Simulation summary

In4Ga2PAs5 (space group No. 5), neutral missing indium atom (VIn) (next to 4 As), 36-atom supercell by DFT-PBEsol => calculated HOMO-LUMO gap 0.000 eV
Ga5AlN4As2 (space group Cm), neutral Ga vacancy (site 3 of 5), 36-atom cell by optB88-vdW => calculated HOMO-LUMO gap 0.000 eV
L12 Pd3Sn, substitutional rhenium on the palladium site (RePd), site fraction 1/24 by CAM-B3LYP => calculated HOMO-LUMO gap 0.000 eV
SiP2O7 (space group P21/c), In substituting for Si, 1 in 4 by DFT-HSE06 (remark: doubtful: the k-points may have missed a band edge, or a crossing of bands) => calculated HOMO-LUMO gap 0.101 eV
Ba3CaFe2O9 (space group No. 164), neutral calcium-on-iron antisite (CaFe), 30-atom supercell by DD-PBE0 (remark: doubtful: the moment doesn't fit the electron count, so bands are partly filled on this k-mesh) => calculated HOMO-LUMO gap 0.000 eV, net spin magnetization integrated over the cell 3 μ_B, highest spin magnetic moment among all atomic sites 2.438 μ_B
α-V2O5 (space group No. 59), substitutional gold on the vanadium site (Au_{V}), site fraction 1/8 by PBE0 => calculated HOMO-LUMO gap 1.667 eV, net spin magnetization integrated over the cell 2 μ_B, highest spin magnetic moment among all atomic sites 1.093 μ_B
InMn2GaO6 (space group No. 146), substitutional silicon on the gallium site (SiGa), site fraction 1/4 by DFT-r2SCAN => calculated HOMO-LUMO gap 0.000 eV
Zn2CdTe3 (space group Cmc21), neutral H interstitial, 36-atom cell by DD-RSH-CAM => calculated HOMO-LUMO gap 1.002 eV, net spin magnetization integrated over the cell 1 μ_B, highest spin magnetic moment among all atomic sites 0.318 μ_B
TaAs2 (space group C2/m), Zr substituting for Ta, 16.7% Zr by DFT-PBEsol => calculated HOMO-LUMO gap 0.000 eV
In7P3As4 (space group No. 44), neutral missing indium atom (VIn) (site 4 of 4), 28-atom supercell by DFT-PBEsol => calculated HOMO-LUMO gap 0.000 eV
YScN2 (space group No. 25) by DFT (LDA) => calculated HOMO-LUMO gap 0.000 eV
W3MoS8 (space group No. 187), neutral sulfur-on-molybdenum antisite (SMo), 48-atom supercell by CAM-B3LYP => calculated HOMO-LUMO gap 3.188 eV
Ga4PAs2Sb (space group No. 38), neutral missing gallium atom (VGa) (next to 2 As, 1 P and 1 Sb), 32-atom supercell by r2SCAN-L => calculated HOMO-LUMO gap 0.000 eV
SnSiGe2 (space group No. 8), neutral tin-on-silicon antisite (SnSi) (site 2 of 4), 32-atom supercell by AM05 => calculated HOMO-LUMO gap 0.052 eV
MoSeTe (space group P63mc), neutral Te vacancy, 24-atom cell by DFT (LDA) => calculated HOMO-LUMO gap 0.136 eV
Hf2ZrSnSe8 (space group No. 156), substitutional arsenic on the selenium site (AsSe) (site 3 of 8), site fraction 1/24 by HSE06+D3(BJ) => calculated HOMO-LUMO gap 0.000 eV
antiperovskite Sr3SnO (space group No. 221), substitutional lutetium on the strontium site (LuSr), x_Lu = 16.7% by DFT-HSE06 => calculated HOMO-LUMO gap 0.000 eV
VAl2Cl8 (space group C2/c), neutral Cl-on-V antisite, 44-atom cell by rVV10 => calculated HOMO-LUMO gap 0.000 eV
In3Ga4Sb7 (space group No. 1) by optPBE-vdW => calculated HOMO-LUMO gap 0.000 eV
InGaSeTe (space group No. 186), substitutional lead on the indium site (PbIn), site fraction 1/8 by PBEsol+D3(BJ) (remark: doubtful: the moment doesn't fit the electron count, so bands are partly filled on this k-mesh) => calculated HOMO-LUMO gap 0.000 eV
YWN3 (space group No. 63), neutral native tungsten interstitial (W_{i}), 30-atom supercell by DFT-HSE06 => calculated HOMO-LUMO gap 1.002 eV
Ga3AlPAs3 (space group Pc), Sn substituting for Al, 1 in 4 by WC => calculated HOMO-LUMO gap 0.000 eV
Mg2HgZnTe4 (space group P-4m2), Ga substituting for Zn, 1 in 4 by DFT-HSE06 => calculated HOMO-LUMO gap 0.000 eV
Hg2Zn2STe3 (space group No. 8), substitutional antimony on the zinc site (SbZn) (next to 4 Te), site fraction 1/8 by DFT-r2SCAN => calculated HOMO-LUMO gap 0.000 eV